Calculated properties

Crystal; Symmetry; Method; Magnetic moment per atom [μB per atom]
K4TcO5; No. 79; r²SCAN; 0.10
SrScRuO6; No. 149; r²SCAN; 0.11